{"compound": "Lu₂YLa₃O₉", "space_group": "P3m1, no. 156", "system": "(10-10) in-plane biaxial strain of -3%", "method": "DFT-PBEsol", "energy relative to the unstrained cell [meV/atom]": 8.778, "mean in-plane stress, positive in tension [GPa]": -3.349}
{"compound": "Ga₂Ir₄Ba₄SiGe", "space_group": "I4mm, no. 107", "system": "cell parameters taken from Ca₄Ir₄Ga₂SiGe", "method": "HISS+SOC", "density of states within about 0.4 eV of the Fermi level [states/eV per atom]": 0.434}